Calculations on interstitial H in InAlO3 in Pnma with a hydrogen-like model (on r2SCAN's band mass) (remark: a hydrogen-like estimate) yield a DD-RSH-CAM energy separation between the deepest defect level and the nearer of the VBM and CBM of 0.06 eV and a depth of the hydrogen interstitial donor level below the conduction band edge, from DD-RSH-CAM of 0.06 eV.
Calculations on interstitial H in InGeO3 in P-31m with a hydrogen-like model (on r2SCAN's band mass) (remark: a hydrogen-like estimate) yield a DD-RSH-CAM energy separation between the deepest defect level and the nearer of the VBM and CBM of 0.05 eV and a depth of the hydrogen interstitial donor level below the conduction band edge, from DD-RSH-CAM of 0.05 eV.
Calculations on V_Se in RbErZnSe3 in Cmcm with the study of a defect in DD-RSH-CAM (with r2SCAN+rVV10's lattice and size correction) (remark: 4f levels left out) yield a DD-RSH-CAM energy separation between the deepest defect level and the nearer of the VBM and CBM of 1.75 eV and an EC − ED of the anion vacancy (DD-RSH-CAM) of 1.92 eV.